{"formula": "K2SmHoTe4", "sg": "No. 10", "xc": "r2SCAN+rVV10", "energy spacing of the two uppermost valence bands [eV]": 0.00}
{"formula": "Sc8Ni2Ru", "sg": "No. 12", "xc": "r²SCAN", "unsigned quadrupole coupling constant (QCC) of Ru [MHz]": 53.7, "highest Ru NQR frequency [MHz]": 15.9}
{"formula": "C14H16N2OS", "sg": "No. 4", "xc": "r2SCAN+rVV10", "convex hull distance ΔE_hull [meV atom⁻¹]": 235, "E_coh [eV/atom]": 4.77, "ρ [g/cm3]": 1.34}
{"formula": "FeIr3Al4", "sg": "No. 139", "xc": "r²SCAN", "product of resistivity and electron mean free path along the least favourable axis [×10⁻¹⁶ Ω m²]": 17.3}
{"formula": "WO(PO4)", "sg": "P212121", "xc": "r2SCAN+U", "avg. Bader vol. (W) [Å³]": 9.7, "avg. Bader vol. (P) [Å³]": 2.7, "avg. Bader vol. (O) [Å³]": 15.9}
{"formula": "L12 Mn3Sb", "xc": "r²SCAN", "abs. cross section per particle volume (small sphere in water, 400–700 nm) [μm²/μm³]": 15, "abs. cross section per particle volume (small sphere in water, 700–1350 nm) [μm²/μm³]": 6.7}
{"formula": "Ag2PdO2", "sg": "No. 71", "xc": "r²SCAN", "shear modulus G [GPa]": 20.3, "Young's modulus E [GPa]": 57.3, "negative ratio of transverse to axial strain": 0.41, "ρ [g/cm3]": 8.63, "bulk modulus of elasticity [GPa]": 100, "A^U": 4.2}
{"formula": "BiP5O14", "sg": "No. 62", "xc": "r2SCAN + spin-orbit coupling", "valence-band spin splitting [meV]": 0.00, "spin-splitting parameter α of the valence band [eV Å]": 0.00, "magnitude of the conduction-band spin splitting [meV]": 0.00, "spin-splitting strength α in the conduction band [eV Å]": 0.00}
{"formula": "Na3Mn3FeS8", "sg": "No. 166", "xc": "r²SCAN", "calculated electronic band gap [eV]": 0.0}
{"formula": "Sc6CO5", "sg": "No. 12", "xc": "r²SCAN", "ω_p [eV]": 5.08, "rms electron group velocity at E_F [×10⁵ m/s]": 6.06, "resistivity–mean free path product (ρλ) [×10⁻¹⁶ Ω m²]": 12.0, "smallest principal plasma frequency [eV]": 4.92, "largest principal plasma frequency [eV]": 5.22, "figure of merit ρλ along the optimal transport axis [×10⁻¹⁶ Ω m²]": 11.6}
{"formula": "YAu2Zn4", "sg": "No. 136", "xc": "r²SCAN", "avg. Bader vol. (Y) [Å³]": 15.9, "avg. Bader vol. (Au) [Å³]": 25.3, "avg. Bader vol. (Zn) [Å³]": 14.2}
{"formula": "RbVBr3", "sg": "No. 165", "xc": "r2SCAN+U+rVV10", "n-type DOS effective mass [mₑ]": 16, "effective density of states in the conduction band at 300 K [per cm³]": 1.6e+21, "energy of the next same-spin conduction band above the lowest conduction band [eV]": 0.00, "hole mass [mₑ]": 8.2, "effective hole mass for density of states calculations [mₑ]": 8.2, "N_v at 300 K [per cm³]": 5.9e+20}
{"formula": "CeP2S6", "sg": "No. 84", "xc": "r2SCAN + spin-orbit coupling", "valence-band spin splitting [meV]": 0.00, "spin-splitting parameter α of the valence band [eV Å]": 0.00, "magnitude of the conduction-band spin splitting [meV]": 0.00, "spin-splitting strength α in the conduction band [eV Å]": 0.00}
{"formula": "TlTaV2O8", "sg": "No. 62", "xc": "r²SCAN", "V–O nearest-neighbor distance [angstrom]": 1.61, "Ta–O nearest-neighbor distance [angstrom]": 1.96, "Tl–O nearest-neighbor distance [angstrom]": 2.67}
{"formula": "TlSr2Nb3O10", "sg": "No. 123", "xc": "r2SCAN shifted to the HSE06 gap", "RI at 589 nm (polarization ⊥ c)": 2.16, "c-axis refractive index at 589 nm": 2.20}
{"formula": "Sc6Co2Ag", "sg": "Immm", "xc": "r²SCAN", "maximum spin moment within an atomic sphere [μB]": 0.64}
{"formula": "GaTaSe2", "sg": "No. 187", "xc": "r²SCAN", "unscreened Drude ħω_p [eV]": 3.41, "minimum Drude plasma frequency over polarization directions [eV]": 3.03, "lowest bulk plasmon energy [eV]": 19.81, "total solar absorptance of an opaque surface [%]": 57, "daylight transmittance of a 10 nm film [%]": 42, "width of the energy range where the principal components of Re ε differ in sign [eV]": 0.00}
{"formula": "HfCuAu4", "sg": "C2/m", "xc": "r²SCAN", "ω_p [eV]": 5.09, "rms electron group velocity at E_F [×10⁵ m/s]": 6.09, "resistivity–mean free path product (ρλ) [×10⁻¹⁶ Ω m²]": 12.7, "smallest principal plasma frequency [eV]": 4.38, "largest principal plasma frequency [eV]": 5.97, "figure of merit ρλ along the optimal transport axis [×10⁻¹⁶ Ω m²]": 9.51}
{"formula": "Hf3Rh2Ga3", "sg": "P-62m", "xc": "r²SCAN", "DOS at E_F [per eV per atom]": 0.46}
{"formula": "ScPt4Zn3", "sg": "No. 139", "xc": "r²SCAN", "ω_p [eV]": 4.48, "rms electron group velocity at E_F [×10⁵ m/s]": 6.66, "resistivity–mean free path product (ρλ) [×10⁻¹⁶ Ω m²]": 18.5, "smallest principal plasma frequency [eV]": 4.43, "largest principal plasma frequency [eV]": 4.57, "figure of merit ρλ along the optimal transport axis [×10⁻¹⁶ Ω m²]": 16.1}
{"formula": "Ba2Ag", "sg": "No. 62", "xc": "r2SCAN+rVV10", "ρ [g/cm3]": 4.68}
{"formula": "LuGa3", "sg": "No. 221", "xc": "r²SCAN", "shear modulus G [GPa]": 40.4, "Young's modulus E [GPa]": 103, "negative ratio of transverse to axial strain": 0.28, "ρ [g/cm3]": 8.84, "bulk modulus of elasticity [GPa]": 77.3, "A^U": 0.01}
{"formula": "Zn2P2S6", "sg": "C2/m", "xc": "r2SCAN+rVV10", "effective hole mass for density of states calculations [mₑ]": 1.7, "N_v at 300 K [per cm³]": 5.5e+19, "energy spacing of the two uppermost valence bands [eV]": 0.40}
{"formula": "Y2Cu4Ga3Sn", "sg": "No. 115", "xc": "r²SCAN", "Im ε_inter at ħω = 3 eV": 11, "Im ε_inter at ħω = 5 eV": 8.3}
{"formula": "C13H15Cl2NO2", "sg": "P-1", "xc": "HSE", "calculated smallest direct band-gap energy E_g,dir [eV]": 2.61, "calculated band gap in the presence of spin-orbit coupling [eV]": 2.61}
{"formula": "KTl2AsCl6", "sg": "No. 148", "xc": "r2SCAN+rVV10", "calculated electronic band gap [eV]": 3.6}
{"formula": "Ba3Ho2Cu2PtO10", "sg": "No. 12", "xc": "r2SCAN+U", "max. spin moment in a sphere (excl. 4f moments) [μB]": 0.63}
{"formula": "V8Al4C3N", "sg": "P-3m1", "xc": "r²SCAN", "Im ε_inter at ħω = 3 eV": 16, "Im ε_inter at ħω = 5 eV": 13}
{"formula": "DyPt2In", "sg": "P63/mmc", "xc": "r²SCAN", "CIELAB lightness L*": 76, "a* value": 2, "CIELAB b* (+ yellow, − blue)": 5, "chroma (C*_ab)": 5}
{"formula": "Y3Ir2Cu2Si4", "sg": "No. 71", "xc": "r²SCAN", "Im ε_inter at ħω = 0.5 eV": 48, "Im ε_inter at ħω = 0.75 eV": 27, "Im ε_inter at ħω = 1 eV": 23, "Im ε_inter at ħω = 1.25 eV": 13, "Im ε_inter at ħω = 1.5 eV": 11, "Im ε_inter at ħω = 2 eV": 14}
{"formula": "SrPd2Al5", "sg": "No. 71", "xc": "r²SCAN", "mean Bader charge on strontium atoms [e]": 1.36, "mean Bader charge on palladium atoms [e]": -3.47, "mean Bader charge on aluminum atoms [e]": 1.11}
{"formula": "Sc3Rh2Ir", "sg": "P-3m1", "xc": "r²SCAN", "CIELAB lightness L*": 75, "a* value": 8, "CIELAB b* (+ yellow, − blue)": 21, "chroma (C*_ab)": 23}